Calculated properties

Si(111) with one H on each top Si atom, etch step (*Si)SiH3 + H(g) → *Si• + SiH4(g) (H• breaking the last Si-Si back bond; once the site has reacted with 2 H2), cell area 1.15 nm² by r2SCAN+rVV10 -> reaction ZPE change, ΔZPE_rxn (separated products minus separated reactants) 0.14 eV
non-crystalline Si$_{3}$N$_{4}$, reaction Si-N + HCl → Si-Cl + H-N of one molecule with one Si-N bond, scission of a representative 1.65 Å bond, with 4 N around the attacked silicon and 2 Si subtending 129° at the leaving nitrogen by r2SCAN+rVV10 (remark: a learned potential made the glass; other bonds change too; the molecule splits at another bond first; the attacked bond doesn't fully break) -> ZPVE contribution to the reaction energy ΔE$_{r}$ (w.r.t. the gas-phase reactant and guest-free glass) 0.19 eV
hydrogen-terminated Si(001)-2×1 surface, in-plane strain −1.5% (positive = tensile), reaction Ge (second layer) + Si (top layer) → Ge (top layer) + Si (second layer) (direct exchange between the top two layers; the two bonded atoms swap places directly, with no adatom or vacancy to help), surface supercell of 2.29 nm² by r2SCAN+rVV10 -> zero-point vibrational energy (ZPVE) correction to the reaction energy -0.01 eV
otherwise adsorbate-free Ge(001)-(2×1), reaction SiH3* → SiH2* + H* (decomposition of an adsorbed fragment; the group's H moves to a surface Ge atom that is bonded to its site, and its Si atom bonds to a surface Ge atom that is bonded to its site) at neighbouring atoms of two dimers in one row (Ge-SiH3 and Ge-H), surface supercell of 2.56 nm² by r2SCAN+rVV10 (remark: a state with two lone dangling bonds may have a lower, spin-polarized form) -> zero-point vibrational energy (ZPVE) correction to the reaction energy -0.01 eV
bare Ru(0001), reaction Pt(MeCp)Me3 → Pt(MeCp)Me2* + Me* (dissociative adsorption), 1.01 nm² cell by r2SCAN+rVV10 (remark: the path was followed in a higher electronic state) -> ZPE(product) − ZPE(separated reactants) -0.11 eV
amorphous SiO$_{2}$ with a surface OH concentration of 4.1 per nm², reaction O-H* + (O)2WF4* → (O)3WF3* + HF (later ligand exchange; following O-H* + WF6 → O-WF5* + HF and then O-H* + O-WF5* → (O)2WF4* + HF; the grafted W is bonded to two O of the surface), surface supercell of 1.45 nm² by r2SCAN+rVV10 (remark: may be largely strain; one patch of a glass that a learned potential made) -> change in zero-point energy on reaction to the separated products -0.11 eV
Ir(111) with 3.9 O per nm² on its terrace, etch step *IrO + *O → IrO2(g) (the Ir is an adatom, and takes O from the terrace), 1.02 nm² cell by r2SCAN+rVV10 (remark: the open-shell product is less sure) -> zero-point vibrational energy correction to the reaction energy, final state the separated products -0.04 eV
non-crystalline HfO$_{2}$, reaction Hf-O + HF → Hf-F + H-O of one molecule with one Hf-O bond, one bond selected for low E$_{TS}$, r = 2.08 Å, CN(attacked Hf) = 6 O, CN(leaving O) = 3 Hf, θ(Hf–O–Hf) = 106° and 147° relative to the bond by r2SCAN+rVV10 (remark: a learned potential made the glass; other bonds change too; the molecule falls apart with no barrier; the attacked bond doesn't fully break) -> ZPVE contribution to the reaction energy ΔE$_{r}$ (w.r.t. the gas-phase reactant and guest-free glass) 0.12 eV
bilayer-stepped 4H-SiC(0001), otherwise H-saturated, reaction SiCl2(g) → SiCl2* (addition to dangling bonds; the Si atom bridges the two sites) at an atom of a step's edge and the lower terrace's nearest (bare C and bare Si), surface supercell of 2.62 nm² by r2SCAN+rVV10 -> ZPE(product) − ZPE(separated reactants) 0.08 eV